Calculated properties

Q: What does PET-MAD, by classical dynamics give for Li₂ZnS₂ [Fdd2, orthorhombic] (element: Li, temperature: 600, vacancies: 2)?
A: The base-10 logarithm of the lithium tracer diffusivity D* (or its upper bound) at 600 K and 2% vacancies on the Li sublattice, by MD using a universal MLIP is -5.93 cm²/s, the base-10 logarithm of the lithium ion conductivity (or its upper limit) at 600 K with 2% vacancies on the lithium sublattice from molecular dynamics using a universal machine-learning potential is -0.83 S/cm and the activation energy for Li diffusion with 2% Li vacancies from MD with a universal potential is 0.44 eV.

Task: estimate the PET-MAD, by classical dynamics result for KNaLi₄O₃ [I4mm, tetragonal] (element: Li, temperature: 600, vacancies: 2).
Answer: base-10 logarithm of the lithium tracer diffusivity D* (or its upper bound) at 600 K and 2% vacancies on the Li sublattice, by MD using a universal MLIP -6.40 cm²/s, base-10 logarithm of the lithium ion conductivity (or its upper limit) at 600 K with 2% vacancies on the lithium sublattice from molecular dynamics using a universal machine-learning potential -1.13 S/cm and activation energy for Li diffusion with 2% Li vacancies from MD with a universal potential 0.16 eV

Q: What does PET-MAD, by classical dynamics give for KLiO [Cmce] (element: Li, temperature: 600, vacancies: 2) (remark: an upper limit)?
A: The base-10 logarithm of the lithium tracer diffusivity D* (or its upper bound) at 600 K and 2% vacancies on the Li sublattice, by MD using a universal MLIP is -7.72 cm²/s and the base-10 logarithm of the lithium ion conductivity (or its upper limit) at 600 K with 2% vacancies on the lithium sublattice from molecular dynamics using a universal machine-learning potential is -2.90 S/cm.

Q: What does PET-MAD, by classical dynamics give for Li2TiTeO6 [Pnn2] (element: Li, temperature: 600, vacancies: 2)?
A: The base-10 logarithm of the lithium tracer diffusivity D* (or its upper bound) at 600 K and 2% vacancies on the Li sublattice, by MD using a universal MLIP is -6.81 cm²/s, the base-10 logarithm of the lithium ion conductivity (or its upper limit) at 600 K with 2% vacancies on the lithium sublattice from molecular dynamics using a universal machine-learning potential is -1.86 S/cm and the activation energy for Li diffusion with 2% Li vacancies from MD with a universal potential is 0.19 eV.